Crystal & Symmetry & System & Functional & Remark & Result \\
\hline
AgCuIn2Bi2 & F222 & neutral Bi-on-Ag antisite, 36-atom cell & DFT-r2SCAN & - & density of states within about 0.4 eV of the Fermi level 0.365 states/eV per atom \\
Hf$_2$TaS$_5$Te & P3m1 & chlorine substitutional on sulfur (site 4 of 5), 1 in every 20 substituted & rev-vdW-DF2 & - & density of states within about 0.4 eV of the Fermi level 0.401 states/eV per atom \\
Pb2Sn6Se7S & Cm & - & DFT-HSE06 & doubtful: it includes the strain energy of another functional's geometry & energy of mixing from PbSn3S4 and PbSn3Se4 in the Pm structure 1.650 meV/atom \\
rock-salt strontium sulfide & - & (110) facet, 6.3-Å-thick slab & HISS & - & electron affinity 2.0 eV \\
niobium diarsenide (NbAs$_2$) & C2/m & manganese substitutional on niobium, 1 in every 16 substituted & OFR2 & doubtful: the moment doesn't fit the electron count, so bands are partly filled on this k-mesh & net spin moment of the cell 2.246 μB; largest spin moment on one atom 2.947 μB \\
ordered NbW$_{1.5}$Mo$_{0.5}$C$_3$ & Pmm2 & neutral vacant molybdenum site, 48-atom supercell, referenced to the pure elements & PET-OMat-S (machine-learned potential) & - & formation energy 6.2 eV \\
ordered FeAsTe$_{0.25}$Se$_{0.75}$ & P1 & - & DFT-HSE06 & - & formation energy -0.1 eV/atom \\
Sn$_2$GeSe$_3$ & P3m1 & (11$\bar{2}$0) facet, 8.2-Å-thick slab & DFT-PBEsol & - & calculated band gap 0.7 eV \\
La$_2$CoAl$_8$ & Cmmm & mercury substitutional on aluminum (site 3 of 3), 1 in every 24 substituted & DFT-r2SCAN & - & density of states within about 0.4 eV of the Fermi level 0.342 states/eV per atom \\
IrSiTe & P2$_1$/c & (001) facet, 14.5-Å-thick slab & DFT-r2SCAN & - & mean distance to the nearest neighbour 2.426 Å; distance between the film's outermost nuclei 13.11 Å; shortest distance between two atoms 2.272 Å \\
HgIn$_2$PbCl$_4$ & C2/m & - & DFT-r2SCAN & - & volume 30 Å³/atom \\
GeGaSbSe & P3m1 & - & rVV10 & doubtful: it relaxed to a cell whose proportions differ from the given one's by over 8% & lowest optical phonon at the zone centre (negative if imaginary) 48.33 cm⁻¹ \\
bismuth oxyselenide (Bi$_2$O$_2$Se) & C2/c & (100) facet, 4.1-Å-thick slab & HISS+SOC & - & calculated smallest direct gap 2.724 eV \\
ordered Cd$_{0.6}$Zn$_{0.4}$S$_{0.6}$Te$_{0.4}$ & Cm & (010) facet, 4.2-Å-thick slab & DFT-r2SCAN & - & surface energy 0.3 J/m2 \\
Hf$_3$Zr$_3$IrSb$_2$ & P31m & - & vdW-DF3-opt1 & - & density of states within about 0.4 eV of the Fermi level 0.776 states/eV per atom \\
K$_2$Pt & Fm$\bar{3}$m & (110) facet, 10.6-Å-thick slab & DFT-r2SCAN & - & ionization potential 3.2 eV \\